DFT results

At the HSE06 level, TaCo2 (Fd-3m) (-1.5% biaxial strain in the (001) plane) shows a magnetic moment of 1.0 Bohr magnetons per atom.
According to PBEsol, CrAlF<sub>6</sub> (No. 123) (spin spiral, turn angle 120°) has a magnetic moment of 0.0 Bohr magnetons per atom.
At the r2SCAN+rVV10 level, NbRe<sub>2</sub>Se<sub>2</sub>Te<sub>4</sub> (No. 156) shows a magnetic moment of 0.3 Bohr magnetons per atom.
According to M08-HX, RbMgCrCl<sub>6</sub> (No. 149) has a magnetic moment of 0.3 Bohr magnetons per atom.